Relaxed structures from a DFT study of Ca on Ti's site at the top of the slip by 1/3[-12-10] on (10-10) in Ti (P63/mmc)

They can include metastable forms and reference structures, such as a clean host or a free molecule. Learned potentials proposed many of the starting structures, and made any amorphous part.

A guest at one site (CaTi143, net moment 0.6 μB), relaxed in r2SCAN with the slip held:
144
Lattice="5.8718 -9.2776 0 5.8718 9.2776 0 0.4404 0 23.0666" pbc="T T T"
Ti 5.872 -5.799 0.772
Ti 2.937 -1.161 0.771
Ti 5.87 -1.162 0.769
Ti 8.808 -1.159 0.763
Ti 2.937 3.48 0.771
Ti 5.87 3.481 0.769
Ti 8.808 3.478 0.763
Ti 5.872 8.119 0.772
Ti 4.402 -3.477 1.631
Ti 7.342 -3.488 1.628
Ti 1.473 1.16 1.627
Ti 4.4 1.16 1.632
Ti 7.335 1.16 1.62
Ti 10.277 1.16 1.627
Ti 4.402 5.796 1.631
Ti 7.342 5.807 1.628
Ti 4.4 -5.789 3.303
Ti 7.339 -5.812 3.307
Ti 4.406 -1.154 3.308
Ti 7.343 -1.173 3.284
Ti 10.271 -1.169 3.303
Ti 1.467 -1.146 3.307
Ti 4.406 3.473 3.308
Ti 7.343 3.492 3.284
Ti 5.853 -8.118 4.177
Ti 2.932 -3.45 4.191
Ti 5.88 -3.487 4.181
Ti 8.803 -3.508 4.191
Ti 2.938 1.16 4.21
Ti 5.894 1.16 4.175
Ti 8.795 1.16 4.152
Ti 5.88 5.807 4.181
Ti 5.886 -5.798 5.827
Ti 5.872 -1.176 5.798
Ti 8.801 -1.165 5.779
Ti 5.872 3.496 5.798
Ti 8.801 3.485 5.779
Ti 5.886 8.117 5.827
Ti 2.928 -1.162 5.893
Ti 2.928 3.481 5.893
Ti 4.409 -3.5 6.73
Ti 1.428 1.16 6.705
Ti 4.461 1.16 6.691
Ti 7.347 1.16 6.747
Ti 10.229 1.16 6.699
Ti 4.409 5.819 6.73
Ti 7.346 -3.47 6.772
Ti 7.346 5.789 6.772
Ti 4.347 -5.785 8.28
Ti 4.5 -1.22 8.273
Ti 7.381 -1.16 8.313
Ti 10.219 -1.173 8.28
Ti 4.5 3.54 8.273
Ti 7.381 3.479 8.313
Ti 7.259 -5.748 8.361
Ti 1.387 -1.21 8.361
Ti 5.684 -8.118 9.253
Ti 8.826 -3.58 9.413
Ti 5.863 -3.483 9.366
Ti 2.954 -3.378 9.413
Ti 6.025 1.16 9.432
Ti 8.815 1.16 9.411
Ti 5.863 5.802 9.366
Ca 2.944 1.16 9.474
Ti 4.844 -5.826 10.938
Ti 10.716 -1.132 10.938
Ti 4.857 -1.235 10.996
Ti 7.758 -1.155 11
Ti 7.758 3.475 11
Ti 4.857 3.555 10.996
Ti 7.789 -5.659 11.173
Ti 1.917 -1.299 11.173
Ti 6.317 -8.118 12.006
Ti 3.405 -3.518 12.089
Ti 6.297 -3.474 12.063
Ti 9.277 -3.44 12.089
Ti 6.276 1.16 12.09
Ti 9.234 1.16 12.072
Ti 6.297 5.794 12.063
Ti 3.394 1.16 12.238
Ti 6.283 -5.812 13.633
Ti 6.312 -1.166 13.638
Ti 9.245 -1.162 13.632
Ti 6.312 3.486 13.638
Ti 9.245 3.481 13.632
Ti 6.283 8.132 13.633
Ti 3.409 -1.163 13.659
Ti 3.409 3.483 13.659
Ti 7.778 -3.503 14.549
Ti 10.703 1.16 14.547
Ti 7.778 5.822 14.549
Ti 4.849 -3.481 14.583
Ti 1.918 1.16 14.574
Ti 4.843 1.16 14.611
Ti 7.78 1.16 14.556
Ti 4.849 5.8 14.583
Ti 4.845 -5.807 16.2
Ti 7.779 -5.796 16.206
Ti 1.908 -1.162 16.206
Ti 4.847 -1.164 16.221
Ti 7.777 -1.163 16.187
Ti 10.717 -1.151 16.2
Ti 4.847 3.484 16.221
Ti 7.777 3.482 16.187
Ti 6.313 -8.118 17.083
Ti 3.375 -3.482 17.081
Ti 6.314 -3.481 17.088
Ti 9.247 -3.476 17.081
Ti 3.371 1.16 17.1
Ti 6.319 1.16 17.099
Ti 9.244 1.16 17.084
Ti 6.314 5.801 17.088
Ti 6.31 -5.802 18.758
Ti 3.375 -1.162 18.763
Ti 6.318 -1.162 18.76
Ti 9.245 -1.16 18.755
Ti 3.375 3.481 18.763
Ti 6.318 3.482 18.76
Ti 9.245 3.48 18.755
Ti 6.31 8.121 18.758
Ti 4.845 -3.479 19.618
Ti 7.78 -3.483 19.62
Ti 1.907 1.16 19.625
Ti 4.846 1.16 19.621
Ti 7.781 1.16 19.622
Ti 10.714 1.16 19.615
Ti 4.845 5.798 19.618
Ti 7.78 5.802 19.62
Ti 4.844 -5.799 21.298
Ti 7.779 -5.798 21.304
Ti 1.907 -1.16 21.304
Ti 4.844 -1.16 21.301
Ti 7.781 -1.161 21.3
Ti 10.716 -1.159 21.298
Ti 4.844 3.48 21.301
Ti 7.781 3.481 21.3
Ti 6.311 -8.118 22.153
Ti 3.377 -3.477 22.153
Ti 6.312 -3.481 22.154
Ti 9.249 -3.482 22.153
Ti 3.377 1.16 22.155
Ti 6.311 1.16 22.154
Ti 9.249 1.16 22.15
Ti 6.312 5.8 22.154

A guest at one site (CaTi143, net moment 0.3 μB), relaxed in r2SCAN with the slip held:
144
Lattice="5.8718 -9.2776 0 5.8718 9.2776 0 0.4404 0 23.0666" pbc="T T T"
Ti 5.869 -5.799 0.765
Ti 2.933 -1.16 0.763
Ti 5.874 -1.163 0.763
Ti 8.805 -1.16 0.763
Ti 2.939 3.479 0.767
Ti 5.872 3.479 0.755
Ti 8.807 3.479 0.76
Ti 5.874 8.121 0.763
Ti 4.404 -3.479 1.624
Ti 7.34 -3.485 1.625
Ti 1.468 1.166 1.625
Ti 4.406 1.156 1.622
Ti 7.338 1.156 1.629
Ti 10.276 1.16 1.624
Ti 4.406 5.802 1.622
Ti 7.338 5.802 1.629
Ti 4.398 -5.799 3.292
Ti 7.337 -5.799 3.313
Ti 4.405 -1.162 3.296
Ti 7.339 -1.176 3.297
Ti 10.276 -1.157 3.296
Ti 1.467 -1.143 3.297
Ti 4.414 3.479 3.278
Ti 7.337 3.479 3.284
Ti 5.857 -8.116 4.187
Ti 2.923 -3.478 4.174
Ti 5.857 -3.481 4.187
Ti 8.826 -3.478 4.181
Ti 2.954 1.158 4.181
Ti 5.881 1.152 4.182
Ti 8.795 1.159 4.174
Ti 5.881 5.807 4.182
Ti 5.828 -5.799 5.821
Ti 2.936 -1.182 5.805
Ti 5.87 -1.155 5.823
Ti 8.808 -1.138 5.805
Ti 2.985 3.479 5.795
Ti 5.877 3.479 5.796
Ti 8.8 3.479 5.804
Ti 5.87 8.114 5.823
Ti 7.362 -3.451 6.667
Ti 1.49 1.131 6.667
Ti 4.408 -3.48 6.751
Ti 4.388 1.148 6.761
Ti 7.33 1.151 6.783
Ti 10.28 1.161 6.751
Ti 4.388 5.81 6.761
Ti 7.33 5.808 6.783
Ti 4.266 -5.799 8.336
Ti 7.344 -1.255 8.337
Ti 10.261 -1.18 8.309
Ti 1.472 -1.065 8.337
Ti 4.389 -1.139 8.309
Ti 4.539 3.479 8.282
Ti 7.342 3.479 8.298
Ca 7.36 -5.799 8.539
Ti 5.703 -8.228 9.359
Ti 2.91 -3.419 9.362
Ti 5.703 -3.369 9.359
Ti 5.905 1.116 9.401
Ti 8.782 1.1 9.362
Ti 5.905 5.843 9.401
Ti 8.969 -3.387 9.534
Ti 3.098 1.067 9.534
Ti 4.876 -5.799 11.033
Ti 4.825 -1.162 10.996
Ti 10.696 -1.158 10.996
Ti 4.801 3.479 10.961
Ti 7.729 3.479 10.974
Ti 1.919 -1.163 11.063
Ti 7.791 -1.156 11.063
Ti 7.861 -5.799 11.334
Ti 6.321 -8.128 12.002
Ti 3.361 -3.484 12.039
Ti 6.321 -3.469 12.002
Ti 9.233 1.165 12.039
Ti 9.276 -3.469 12.146
Ti 3.405 1.15 12.146
Ti 6.29 1.159 12.074
Ti 6.29 5.8 12.074
Ti 6.304 -1.175 13.633
Ti 6.303 3.479 13.622
Ti 9.225 3.479 13.623
Ti 6.304 8.133 13.633
Ti 6.296 -5.799 13.655
Ti 3.376 -1.177 13.657
Ti 9.248 -1.142 13.657
Ti 3.441 3.479 13.72
Ti 4.841 -3.487 14.535
Ti 7.776 -3.496 14.546
Ti 1.905 1.176 14.546
Ti 10.712 1.167 14.535
Ti 4.859 1.139 14.593
Ti 7.773 1.152 14.551
Ti 4.859 5.819 14.593
Ti 7.773 5.806 14.551
Ti 4.835 -5.799 16.193
Ti 7.779 -5.799 16.22
Ti 1.903 -1.154 16.191
Ti 4.846 -1.174 16.208
Ti 7.775 -1.165 16.191
Ti 10.717 -1.145 16.208
Ti 4.867 3.479 16.224
Ti 7.775 3.479 16.188
Ti 6.31 -8.113 17.07
Ti 3.372 -3.479 17.071
Ti 6.31 -3.484 17.07
Ti 9.248 -3.479 17.076
Ti 3.376 1.16 17.076
Ti 6.319 1.153 17.093
Ti 9.244 1.159 17.071
Ti 6.319 5.805 17.093
Ti 9.246 3.479 18.747
Ti 6.305 -5.799 18.755
Ti 3.372 -1.161 18.751
Ti 6.315 -1.167 18.755
Ti 9.244 -1.158 18.751
Ti 3.381 3.479 18.76
Ti 6.32 3.479 18.758
Ti 6.315 8.125 18.755
Ti 4.842 -3.478 19.609
Ti 7.78 -3.484 19.61
Ti 1.908 1.165 19.61
Ti 4.845 1.157 19.612
Ti 7.781 1.157 19.616
Ti 10.714 1.159 19.609
Ti 4.845 5.801 19.612
Ti 7.781 5.801 19.616
Ti 4.842 -5.799 21.292
Ti 7.779 -5.799 21.299
Ti 1.909 -1.155 21.293
Ti 4.843 -1.161 21.296
Ti 7.781 -1.164 21.293
Ti 10.715 -1.159 21.296
Ti 4.846 3.479 21.294
Ti 7.783 3.479 21.294
Ti 6.311 -8.116 22.146
Ti 3.375 -3.477 22.148
Ti 6.311 -3.481 22.146
Ti 9.249 -3.481 22.148
Ti 3.377 1.162 22.148
Ti 6.314 1.157 22.147
Ti 9.247 1.158 22.148
Ti 6.314 5.801 22.147

A guest at one site (CaTi143, net moment 0.3 μB), relaxed in r2SCAN with the slip held:
144
Lattice="5.8718 -9.2776 0 5.8718 9.2776 0 0.4404 0 23.0666" pbc="T T T"
Ti 5.868 -5.807 0.76
Ti 2.939 -1.152 0.764
Ti 5.878 -1.17 0.756
Ti 8.802 -1.169 0.759
Ti 2.939 3.471 0.764
Ti 5.878 3.49 0.756
Ti 8.802 3.489 0.759
Ti 5.868 8.126 0.76
Ti 4.405 -3.479 1.621
Ti 7.338 -3.495 1.633
Ti 1.467 1.16 1.634
Ti 4.43 1.16 1.616
Ti 7.338 1.16 1.613
Ti 10.254 1.16 1.616
Ti 4.405 5.799 1.621
Ti 7.338 5.815 1.633
Ti 4.412 -5.791 3.284
Ti 7.337 -5.784 3.337
Ti 1.465 -1.174 3.337
Ti 4.4 -1.166 3.285
Ti 7.338 -1.153 3.276
Ti 10.284 -1.168 3.284
Ti 4.4 3.485 3.285
Ti 7.338 3.472 3.276
Ti 5.84 -8.118 4.122
Ti 2.968 1.16 4.113
Ti 2.936 -3.5 4.181
Ti 5.87 -3.455 4.19
Ti 8.808 -3.459 4.181
Ti 5.879 1.16 4.199
Ti 8.804 1.16 4.183
Ti 5.87 5.775 4.19
Ti 5.784 -5.753 5.787
Ti 3.024 -1.207 5.778
Ti 5.902 -1.182 5.846
Ti 8.777 -1.175 5.825
Ti 3.024 3.526 5.778
Ti 5.902 3.501 5.846
Ti 8.777 3.494 5.825
Ti 5.784 8.073 5.787
Ti 4.494 1.16 6.747
Ti 10.176 1.16 6.747
Ti 7.347 -3.561 6.777
Ti 4.39 -3.478 6.775
Ca 1.486 1.16 6.847
Ti 7.344 1.16 6.767
Ti 4.39 5.797 6.775
Ti 7.347 5.881 6.777
Ti 4.411 -5.792 8.304
Ti 4.382 -1.154 8.303
Ti 7.359 -1.164 8.335
Ti 10.283 -1.166 8.304
Ti 4.382 3.473 8.303
Ti 7.359 3.484 8.335
Ti 7.335 -5.688 8.503
Ti 1.463 -1.27 8.503
Ti 5.844 -3.436 9.348
Ti 5.844 5.755 9.348
Ti 5.747 -8.118 9.42
Ti 5.891 1.16 9.38
Ti 8.802 1.16 9.416
Ti 2.954 -3.49 9.468
Ti 8.826 -3.468 9.468
Ti 3.065 1.16 9.574
Ti 4.826 -5.802 10.968
Ti 4.824 -1.17 10.965
Ti 7.776 -1.166 11.036
Ti 10.698 -1.156 10.968
Ti 4.824 3.49 10.965
Ti 7.776 3.485 11.036
Ti 7.823 -5.809 11.118
Ti 1.951 -1.149 11.118
Ti 6.305 -8.118 12.04
Ti 6.311 -3.493 12.025
Ti 6.311 5.812 12.025
Ti 3.389 -3.492 12.107
Ti 9.261 -3.466 12.107
Ti 3.4 1.16 12.146
Ti 6.285 1.16 12.051
Ti 9.236 1.16 12.068
Ti 6.301 -5.798 13.629
Ti 6.303 -1.166 13.61
Ti 9.253 -1.151 13.639
Ti 6.303 3.486 13.61
Ti 9.253 3.471 13.639
Ti 6.301 8.118 13.629
Ti 3.393 -1.169 13.667
Ti 3.393 3.489 13.667
Ti 7.772 1.16 14.548
Ti 4.85 -3.482 14.564
Ti 7.778 -3.479 14.55
Ti 1.9 1.16 14.552
Ti 4.854 1.16 14.582
Ti 10.716 1.16 14.555
Ti 4.85 5.802 14.564
Ti 7.778 5.798 14.55
Ti 4.844 -5.801 16.197
Ti 7.776 -5.799 16.195
Ti 1.904 -1.159 16.195
Ti 4.855 -1.164 16.205
Ti 7.774 -1.16 16.186
Ti 10.715 -1.157 16.197
Ti 4.855 3.484 16.205
Ti 7.774 3.48 16.186
Ti 6.311 -8.118 17.078
Ti 3.374 -3.478 17.072
Ti 6.315 -3.483 17.081
Ti 9.246 -3.481 17.072
Ti 3.375 1.16 17.074
Ti 6.316 1.16 17.088
Ti 9.244 1.16 17.07
Ti 6.315 5.803 17.081
Ti 3.376 -1.159 18.75
Ti 9.246 -1.16 18.745
Ti 3.376 3.479 18.75
Ti 9.246 3.479 18.745
Ti 6.312 -5.801 18.752
Ti 6.315 -1.163 18.752
Ti 6.315 3.482 18.752
Ti 6.312 8.12 18.752
Ti 4.843 -3.48 19.61
Ti 7.781 -3.483 19.612
Ti 1.909 1.16 19.611
Ti 4.846 1.16 19.611
Ti 7.78 1.16 19.611
Ti 10.713 1.16 19.609
Ti 4.843 5.799 19.61
Ti 7.781 5.802 19.612
Ti 4.843 -5.798 21.293
Ti 7.781 -5.798 21.295
Ti 1.909 -1.16 21.295
Ti 4.843 -1.161 21.294
Ti 7.781 -1.16 21.288
Ti 10.715 -1.16 21.293
Ti 4.843 3.48 21.294
Ti 7.781 3.479 21.288
Ti 6.314 -8.118 22.142
Ti 3.375 -3.476 22.149
Ti 6.314 -3.482 22.145
Ti 9.246 -3.483 22.149
Ti 3.374 1.16 22.145
Ti 6.312 1.16 22.145
Ti 9.249 1.16 22.146
Ti 6.314 5.802 22.145

A guest at one site (CaTi143), relaxed in r2SCAN with the slip held:
144
Lattice="5.8718 -9.2776 0 5.8718 9.2776 0 0.4404 0 23.0666" pbc="T T T"
Ti 5.772 -5.799 0.778
Ti 8.808 -1.272 0.769
Ti 5.872 -1.159 0.764
Ti 2.936 -1.047 0.769
Ca 2.935 3.479 0.769
Ti 5.971 3.479 0.778
Ti 8.808 3.479 0.798
Ti 5.872 8.118 0.764
Ti 4.372 -3.458 1.628
Ti 7.372 1.139 1.628
Ti 10.244 1.138 1.628
Ti 7.372 5.819 1.628
Ti 7.234 -3.43 1.72
Ti 1.362 1.11 1.72
Ti 4.509 1.111 1.72
Ti 4.509 5.847 1.72
Ti 4.41 -5.799 3.319
Ti 1.464 -1.193 3.331
Ti 4.408 -1.193 3.332
Ti 7.336 -1.126 3.331
Ti 10.28 -1.126 3.332
Ti 7.333 3.479 3.32
Ti 7.295 -5.799 3.42
Ti 4.449 3.479 3.421
Ti 5.88 -8.129 4.244
Ti 2.936 -3.496 4.24
Ti 5.88 -3.468 4.244
Ti 8.807 -3.454 4.173
Ti 2.935 1.135 4.173
Ti 5.864 1.149 4.243
Ti 8.807 1.176 4.24
Ti 5.864 5.809 4.243
Ti 8.808 -1.173 5.849
Ti 2.936 -1.146 5.849
Ti 5.84 -5.799 5.875
Ti 5.872 -1.159 5.87
Ti 2.935 3.479 5.85
Ti 5.904 3.479 5.877
Ti 8.808 3.479 5.873
Ti 5.872 8.117 5.87
Ti 4.397 -3.468 6.793
Ti 7.339 -3.488 6.783
Ti 7.347 1.149 6.794
Ti 10.269 1.148 6.793
Ti 1.467 1.168 6.783
Ti 4.404 1.169 6.781
Ti 4.404 5.789 6.781
Ti 7.347 5.809 6.794
Ti 4.402 -5.799 8.355
Ti 7.343 -5.799 8.356
Ti 1.472 -1.155 8.356
Ti 4.4 -1.153 8.351
Ti 7.344 -1.165 8.356
Ti 10.271 -1.166 8.351
Ti 4.4 3.479 8.355
Ti 7.343 3.479 8.364
Ti 5.874 -8.119 9.383
Ti 2.94 -3.477 9.401
Ti 5.874 -3.478 9.383
Ti 8.807 -3.48 9.387
Ti 2.935 1.161 9.387
Ti 5.867 1.159 9.381
Ti 8.812 1.157 9.401
Ti 5.867 5.8 9.381
Ti 4.842 -5.799 11.007
Ti 7.779 -5.799 11.012
Ti 1.909 -1.157 11.016
Ti 4.843 -1.16 11.008
Ti 7.781 -1.162 11.016
Ti 10.715 -1.159 11.008
Ti 4.846 3.479 11.01
Ti 7.783 3.479 11.021
Ti 6.31 -8.118 12.044
Ti 6.31 -3.479 12.044
Ti 9.249 -3.48 12.046
Ti 3.377 1.16 12.046
Ti 6.313 1.158 12.042
Ti 6.313 5.8 12.042
Ti 3.376 -3.477 12.053
Ti 9.248 1.158 12.053
Ti 6.31 -5.799 13.61
Ti 3.377 -1.156 13.614
Ti 6.312 -1.159 13.614
Ti 9.248 -1.163 13.614
Ti 3.376 3.479 13.61
Ti 6.314 3.479 13.61
Ti 9.25 3.479 13.614
Ti 6.312 8.117 13.614
Ti 4.842 -3.477 14.538
Ti 7.78 -3.479 14.535
Ti 1.908 1.16 14.535
Ti 4.845 1.16 14.535
Ti 7.782 1.158 14.537
Ti 10.714 1.157 14.538
Ti 4.845 5.798 14.535
Ti 7.782 5.8 14.537
Ti 4.843 -5.799 16.168
Ti 7.78 -5.799 16.17
Ti 1.91 -1.159 16.175
Ti 4.843 -1.158 16.176
Ti 7.782 -1.161 16.175
Ti 10.714 -1.161 16.176
Ti 4.844 3.479 16.171
Ti 7.781 3.479 16.167
Ti 6.31 -8.12 17.054
Ti 3.376 -3.479 17.066
Ti 6.31 -3.477 17.054
Ti 9.248 -3.477 17.057
Ti 3.376 1.157 17.057
Ti 6.315 1.158 17.054
Ti 9.248 1.16 17.066
Ti 6.315 5.8 17.054
Ti 6.307 -5.799 18.709
Ti 3.376 -1.152 18.74
Ti 6.312 -1.159 18.727
Ti 9.248 -1.167 18.74
Ti 3.376 3.479 18.729
Ti 6.318 3.479 18.709
Ti 9.248 3.479 18.731
Ti 6.312 8.118 18.727
Ti 4.839 -3.487 19.603
Ti 7.757 -3.464 19.594
Ti 1.886 1.145 19.594
Ti 4.867 1.145 19.594
Ti 7.786 1.168 19.603
Ti 10.71 1.168 19.603
Ti 4.867 5.814 19.594
Ti 7.786 5.791 19.603
Ti 7.733 -5.799 21.197
Ti 4.892 3.479 21.197
Ti 4.84 -5.799 21.291
Ti 1.901 -1.194 21.283
Ti 4.852 -1.195 21.282
Ti 7.772 -1.125 21.283
Ti 10.724 -1.124 21.282
Ti 7.784 3.479 21.291
Ti 9.248 -3.419 22.03
Ti 3.377 1.1 22.03
Ti 6.355 -8.123 22.169
Ti 3.376 -3.483 22.185
Ti 6.355 -3.474 22.169
Ti 6.269 1.154 22.169
Ti 9.248 1.163 22.185
Ti 6.269 5.804 22.169

A guest at one site (CaTi143), relaxed in r2SCAN with the slip held:
144
Lattice="5.8718 -9.2776 0 5.8718 9.2776 0 0.4404 0 23.0666" pbc="T T T"
Ti 2.939 -1.193 0.788
Ti 5.869 -1.126 0.788
Ti 8.811 -1.126 0.788
Ti 5.865 3.479 0.778
Ti 8.814 3.479 0.778
Ti 5.869 8.084 0.788
Ti 5.83 -5.799 0.876
Ti 2.978 3.479 0.876
Ti 7.34 -3.455 1.616
Ti 1.468 1.136 1.616
Ti 4.413 -3.468 1.68
Ti 4.395 1.149 1.68
Ti 10.284 1.148 1.68
Ti 7.34 1.175 1.676
Ti 4.395 5.81 1.68
Ti 7.34 5.783 1.676
Ti 4.375 -5.799 3.347
Ti 7.34 -5.799 3.326
Ti 4.404 -1.16 3.342
Ti 7.34 -1.174 3.323
Ti 10.276 -1.16 3.342
Ti 1.468 -1.145 3.323
Ti 4.433 3.479 3.347
Ti 7.34 3.479 3.345
Ti 5.869 -8.109 4.218
Ti 2.929 -3.469 4.224
Ti 5.869 -3.488 4.218
Ti 8.81 -3.488 4.218
Ti 5.879 1.15 4.224
Ti 8.801 1.15 4.224
Ti 2.939 1.168 4.218
Ti 5.879 5.808 4.224
Ti 5.874 -5.799 5.859
Ti 2.932 -1.156 5.855
Ti 5.875 -1.162 5.856
Ti 8.804 -1.163 5.855
Ti 2.934 3.479 5.859
Ti 5.874 3.479 5.862
Ti 8.806 3.479 5.861
Ti 5.875 8.121 5.856
Ti 4.405 -3.478 6.778
Ti 7.34 -3.479 6.777
Ti 1.468 1.159 6.777
Ti 4.403 1.159 6.777
Ti 7.34 1.16 6.787
Ti 10.276 1.158 6.778
Ti 4.403 5.8 6.777
Ti 7.34 5.799 6.787
Ti 4.404 -5.799 8.347
Ti 7.34 -5.799 8.346
Ti 1.467 -1.157 8.347
Ti 4.403 -1.16 8.347
Ti 7.339 -1.162 8.347
Ti 10.275 -1.16 8.347
Ti 4.405 3.479 8.348
Ti 7.341 3.479 8.351
Ti 5.872 -8.118 9.381
Ti 2.938 -3.477 9.382
Ti 5.872 -3.479 9.381
Ti 8.807 -3.479 9.379
Ti 2.936 1.159 9.379
Ti 5.87 1.157 9.379
Ti 8.809 1.158 9.382
Ti 5.87 5.801 9.379
Ti 4.843 -5.799 11.003
Ti 7.778 -5.799 11
Ti 1.909 -1.156 11.005
Ti 4.845 -1.159 11.006
Ti 7.781 -1.164 11.005
Ti 10.717 -1.161 11.006
Ti 4.844 3.479 11.003
Ti 7.781 3.479 11.006
Ti 6.311 -8.118 12.038
Ti 3.374 -3.477 12.041
Ti 6.311 -3.479 12.038
Ti 9.248 -3.479 12.037
Ti 3.377 1.159 12.037
Ti 6.316 1.158 12.038
Ti 9.245 1.158 12.041
Ti 6.316 5.8 12.038
Ti 6.313 -5.799 13.603
Ti 3.375 -1.159 13.608
Ti 6.314 -1.159 13.607
Ti 9.246 -1.16 13.608
Ti 3.375 3.479 13.602
Ti 6.314 3.479 13.598
Ti 9.247 3.479 13.599
Ti 6.314 8.117 13.607
Ti 4.841 -3.477 14.527
Ti 7.78 -3.476 14.53
Ti 1.908 1.156 14.53
Ti 4.847 1.158 14.526
Ti 7.78 1.16 14.541
Ti 10.713 1.158 14.527
Ti 4.847 5.8 14.526
Ti 7.78 5.798 14.541
Ti 4.839 -5.799 16.147
Ti 4.849 3.479 16.146
Ti 7.78 -5.799 16.165
Ti 1.908 -1.153 16.178
Ti 4.844 -1.159 16.164
Ti 7.78 -1.166 16.178
Ti 10.716 -1.16 16.164
Ti 7.78 3.479 16.168
Ti 6.29 -8.132 17.051
Ti 3.371 -3.487 17.06
Ti 6.29 -3.465 17.051
Ti 9.27 -3.465 17.051
Ti 3.398 1.145 17.051
Ti 6.318 1.167 17.06
Ti 9.243 1.167 17.06
Ti 6.318 5.791 17.06
Ti 6.266 -5.799 18.645
Ti 3.422 3.479 18.645
Ti 3.384 -1.194 18.73
Ti 6.304 -1.125 18.73
Ti 9.256 -1.125 18.73
Ti 6.315 3.479 18.739
Ti 9.245 3.479 18.739
Ti 6.304 8.083 18.73
Ti 7.78 -3.416 19.491
Ti 1.908 1.097 19.491
Ti 4.886 -3.474 19.625
Ti 4.803 1.154 19.625
Ti 7.78 1.165 19.64
Ti 10.758 1.154 19.625
Ti 4.803 5.804 19.625
Ti 7.78 5.794 19.64
Ti 4.746 -5.799 21.302
Ca 7.78 -5.799 21.288
Ti 7.78 -1.266 21.292
Ti 4.844 -1.16 21.287
Ti 10.716 -1.16 21.287
Ti 1.908 -1.053 21.292
Ti 4.942 3.479 21.301
Ti 7.78 3.479 21.321
Ti 3.346 -3.458 22.144
Ti 6.343 1.139 22.144
Ti 9.218 1.139 22.144
Ti 6.343 5.819 22.144
Ti 6.21 -8.167 22.235
Ti 6.21 -3.43 22.235
Ti 9.351 -3.43 22.234
Ti 3.479 1.111 22.234
